DFT results

HISS gives AsYb (Fm-3m) (remark: without LO-TO splitting) a highest Γ-point phonon frequency of 164 cm^-1.
DFT-PBEsol predicts that Ge2O7ScY (C2) (remark: without LO-TO splitting) has a highest Γ-point phonon frequency of 880 cm^-1.
DFT-PBEsol gives CKNTe (Pbcm) (remark: without LO-TO splitting) a highest Γ-point phonon frequency of 2037 cm^-1.
rVV10 gives monoclinic tetrathiafulvalene (C6H4S4) (at 2 GPa) (remark: without LO-TO splitting) a highest Γ-point phonon frequency of 3155 cm^-1.
DFT-HSE06 predicts that KRbSeZn (F-43m) (remark: without LO-TO splitting) has a highest Γ-point phonon frequency of 105 cm^-1.
PET-OMat-S (machine-learned potential) gives Al2Co8TaW (P3m1) (remark: without LO-TO splitting) a highest Γ-point phonon frequency of 394 cm^-1.
MACE-MPA-0 (machine-learned potential) predicts that CdCo7O8 (P3m1) (remark: not the ground state; without LO-TO splitting) has a highest Γ-point phonon frequency of 530 cm^-1.
PET-OMat-S (machine-learned potential) gives MgNa2SnTe4 (I-4) (remark: doubtful: it relaxed to a cell whose proportions differ from the given one's by over 8%; without LO-TO splitting) a highest Γ-point phonon frequency of 243 cm^-1.
SG4 predicts that F4HLi5 (R-3m) (remark: without LO-TO splitting) has a highest Γ-point phonon frequency of 1083 cm^-1.
DFT-r2SCAN predicts that a 2D sheet of CdSeSnTe (+1% biaxial strain in its plane) (remark: without LO-TO splitting) has a highest Γ-point phonon frequency of 175 cm^-1.
PET-OMat-S (machine-learned potential) predicts that ordered LiIn0.5Ga0.5Te2 (I-42m) (remark: without LO-TO splitting) has a highest Γ-point phonon frequency of 311 cm^-1.
PET-OMat-S (machine-learned potential) gives CaCoFeGe2 (I-4m2) (remark: without LO-TO splitting) a highest Γ-point phonon frequency of 303 cm^-1.
MACE-MPA-0 (machine-learned potential) gives In3Al5PAs7 (R3m) (remark: without LO-TO splitting) a highest Γ-point phonon frequency of 354 cm^-1.
SOGGA gives Sr2Lu2O5 (P4/mmm) (remark: without LO-TO splitting) a highest Γ-point phonon frequency of 742 cm^-1.
SevenNet-0 (machine-learned potential) gives Nb2Pd12V (I4/m) (remark: without LO-TO splitting) a highest Γ-point phonon frequency of 190 cm^-1.
DFT-HSE06 gives AuNiSi2Zr (I-4m2) (remark: without LO-TO splitting) a highest Γ-point phonon frequency of 540 cm^-1.
MACE-MPA-0 (machine-learned potential) gives Cr7Si (Pm-3) (remark: without LO-TO splitting) a highest Γ-point phonon frequency of 351 cm^-1.
PET-OMat-S (machine-learned potential) predicts that MoSiTa (P-62m) (remark: without LO-TO splitting) has a highest Γ-point phonon frequency of 449 cm^-1.
DFT-PBEsol gives Cr4MgMo (F-43m) (remark: without LO-TO splitting) a highest Γ-point phonon frequency of 408 cm^-1.
SevenNet-l3i5 (machine-learned potential) gives Co5Si3 (Cmmm) (remark: without LO-TO splitting) a highest Γ-point phonon frequency of 465 cm^-1.
SevenNet-0 (machine-learned potential) predicts that BCaCuNi3 (P6/mmm) (remark: without LO-TO splitting) has a highest Γ-point phonon frequency of 628 cm^-1.
DFT-PBEsol gives CoMoNb (I4mm) (remark: without LO-TO splitting) a highest Γ-point phonon frequency of 261 cm^-1.
SevenNet-0 (machine-learned potential) gives Hf3Ta2Co2 (C2/m) (remark: without LO-TO splitting) a highest Γ-point phonon frequency of 184 cm^-1.
DFT-PBEsol gives BaCl4Pb (P4/mmm) (remark: without LO-TO splitting) a highest Γ-point phonon frequency of 202 cm^-1.
r²SCAN+D4 predicts that purple plague (Al2Au) (remark: without LO-TO splitting) has a highest Γ-point phonon frequency of 272 cm^-1.
DFT-PBEsol gives B2BaGa2S7 (R32) (remark: without LO-TO splitting) a highest Γ-point phonon frequency of 845 cm^-1.
MACE-MPA-0 (machine-learned potential) predicts that Nb3O8Sr2 (C2/m) (remark: without LO-TO splitting) has a highest Γ-point phonon frequency of 614 cm^-1.
DFT-PBEsol predicts that BrF2I3Rb2 (I4mm) (remark: without LO-TO splitting) has a highest Γ-point phonon frequency of 299 cm^-1.
EAM (force field) gives TaNi5 (P-62m) (remark: without LO-TO splitting) a highest Γ-point phonon frequency of 301 cm^-1.
PET-MAD-S 1.6 (machine-learned potential) gives BaFInSi (P4/nmm) (remark: without LO-TO splitting) a highest Γ-point phonon frequency of 285 cm^-1.
PET-MAD-S 1.6 (machine-learned potential) predicts that Ag2CuAlS4 (I-4) (remark: without LO-TO splitting) has a highest Γ-point phonon frequency of 427 cm^-1.
DFT-PBEsol predicts that Ga2La (P6/mmm) (-2% uniaxial strain along [1-100]) (remark: without LO-TO splitting) has a highest Γ-point phonon frequency of 258 cm^-1.